Crystal & Symmetry & Case & Method & Adsorption energy of whole NH3 in r2SCAN [eV] \\
\hline
C$_6$TaTi$_5$ & C2/m, no. 12 & (1 0 $\bar{1}$) surface plane & r2SCAN & -0.89 \\
La$_4$SSi$_2$Te & R$\bar{3}$m, no. 166 & (01$\bar{1}$8) surface plane & r2SCAN & -0.86 \\
Al$_5$As$_3$SnTe & Cm, no. 8 & (0 1 0) surface plane & r2SCAN & -1.68 \\
La$_4$SiTe$_3$ & Cmmm, no. 65 & (2 0 1) surface plane & r2SCAN & -0.85 \\
LiMoO$_3$ & R3c, no. 161 & (10$\bar{1}$1) surface plane & r2SCAN & -1.05 \\
Ca$_3$OZn & Pm$\bar{3}$m, no. 221 & (1 0 0) surface plane & r2SCAN & -0.65 \\
Ba3Ca2As3 & P63/mcm & (0001) surface & r2SCAN & -0.90 \\
InLuNi$_4$ & F$\bar{4}$3m, no. 216 & (1 0 0) surface plane & r2SCAN & -1.14 \\
CN$_4$SrZr$_4$ & R$\bar{3}$m, no. 166 & (10$\bar{1}$10) surface plane & r2SCAN & -0.79 \\
LiSn$_3$ & R$\bar{3}$m, no. 166 & (0001) surface plane & r2SCAN & -0.76 \\
CrB-type scandium monosilicide & - & (0 1 0) surface plane & r2SCAN & -0.91 \\
Al$_3$As$_3$Be$_2$Te$_2$ & Imm2, no. 44 & (0 1 0) surface plane & r2SCAN & -1.47 \\
Sc2CO & Fd-3m & (100) surface & r2SCAN & -0.78 \\
LuTiO3 & Cc & (010) surface & r2SCAN & -1.10 \\
ordered Sn$_{0.75}$Si$_{0.25}$ & I$\bar{4}$2d, no. 122 & (1 0 0) surface plane & r2SCAN & -0.85 \\
HfTi3C3N & Pm & (101) surface & r2SCAN & -0.93 \\
BeAl4As4Te & Imm2 & (100) surface & r2SCAN & -1.68 \\
Ca2ZnN2 & I4/mmm & (001) surface & r2SCAN & -0.57 \\
As$_2$Nb$_7$S$_{14}$ & P2$_1$, no. 4 & (0 1 0) surface plane & r2SCAN & -0.40 \\
AgLuNi$_4$ & F$\bar{4}$3m, no. 216 & (1 1 1) surface plane & r2SCAN & -0.60 \\
Fe13Ga3 & Amm2 & (100) surface & r2SCAN & -0.61 \\
AlNi$_{14}$Ti & P4/mmm, no. 123 & (1 0 1) surface plane & r2SCAN & -1.25 \\
Ca$_2$GaHg & Pmc2$_1$, no. 26 & (0 1 1) surface plane & r2SCAN & -0.84 \\
Al$_2$Cu$_6$HfSi$_2$Zn$_2$ & Immm, no. 71 & (0 1 0) surface plane & r2SCAN & -1.30 \\